Calculated properties

SnPd₂Ti₂ (space group #166)
functional: r²SCAN
formation energy from the elements: -0.57 eV atom⁻¹

Cs3CmSb2O6 (space group P-3m1)
functional: r²SCAN
average Cs Bader charge: 0.82 e
Bader partial charge averaged over Cm sites: 2.19 e
average Sb Bader charge: 1.70 e
average O Bader charge: -1.34 e

Mg2Pd4Pt3 (space group C2/m)
functional: r²SCAN
ε″ (interband, 3 eV): 13
ε″ (interband, 5 eV): 5.3

MoNaRbF₆ (space group #163)
functional: HSE06
calculated bandgap: 2.28 eV

ZnPtSr₂ (space group #38)
functional: r²SCAN
mean Bader atomic volume of strontium: 22.4 Å^3
mean Bader atomic volume of platinum: 39.7 Å^3
mean Bader atomic volume of zinc: 29.9 Å^3

SnBaTe₂F (space group #129)
functional: HSE06
calculated bandgap: 0.00 eV

Tl₂S (space group #157)
functional: r2SCAN+rVV10
Tl 6s electron count per atom (filled states): 1.7
centre of gravity of the occupied Tl 6s states with respect to the top of the valence band: -4.70 eV
Tl 6p electron count per atom (filled states): 1.1
S 3p electron count per atom (filled states): 4.6
centre of gravity of the occupied S 3p states with respect to the top of the valence band: -2.21 eV

NiRu4Ir (space group Amm2)
functional: r²SCAN
average Ni Bader charge: 0.04 e
average Ru Bader charge: 0.08 e
average Ir Bader charge: -0.35 e